DFT results

When a neutral missing Mo atom (Va_Mo) in VWMoMn (F-43m, No. 216) (32-atom cell) is calculated with PBEsol+DMFT, the largest screened d-shell local moment in the paramagnetic phase is 0.294 μB and the largest equal-time local magnetic moment of any d shell is 2.061 μB.
We ran PBEsol+DMFT on full-Heusler TiMn2Ge (Fm-3m, No. 225) and found that its largest screened d-shell local moment in the paramagnetic phase is 0.861 μB, its largest equal-time local magnetic moment of any d shell is 2.087 μB and its quasiparticle mass enhancement is 1.976.
We ran PBEsol+DMFT on MnFeNiGa (110) (F-43m, No. 216) (6.0 Å film) and found that its largest screened d-shell local moment in the paramagnetic phase is 3.549 μB and its largest equal-time local magnetic moment of any d shell is 3.704 μB.
We ran PBEsol+DMFT on a (100)-oriented film of WMoCr (about 9 Å thick (on the ordered crystal's own axes)) and found that its largest screened d-shell local moment in the paramagnetic phase is 0.811 μB, its largest equal-time local magnetic moment of any d shell is 2.230 μB and its quasiparticle mass enhancement is 1.276.
We ran PBEsol+DMFT on AuInCr4S8 (F-43m, No. 216) and found that its largest screened d-shell local moment in the paramagnetic phase is 3.120 μB and its largest equal-time local magnetic moment of any d shell is 3.327 μB.
When a neutral missing Mn atom (VMn) in RbCuMnTe2 (Imm2, No. 44) (30-atom cell) is calculated with PBEsol+DMFT, the largest screened d-shell local moment in the paramagnetic phase is 4.705 μB and the largest equal-time local magnetic moment of any d shell is 4.739 μB.
We ran PBEsol+DMFT on ZrVI6 (P-31m, No. 162) (remark: not the ground state) and found that its largest screened d-shell local moment in the paramagnetic phase is 3.002 μB and its largest equal-time local magnetic moment of any d shell is 3.146 μB.
We ran PBEsol+DMFT on LaCoSb2 (P4/nmm, No. 129) and found that its largest screened d-shell local moment in the paramagnetic phase is 0.696 μB, its largest equal-time local magnetic moment of any d shell is 1.512 μB and its quasiparticle mass enhancement is 2.174.